Calculated properties

r²SCAN gives Ga2SeS2 (Cc) an elastic modulus c11 of 59.9 GPa, an elastic modulus c12 of 16.8 GPa, an elastic modulus c13 of 16.2 GPa, an elastic modulus c22 of 54.8 GPa, an elastic modulus c23 of 22.5 GPa and an elastic modulus c33 of 102 GPa.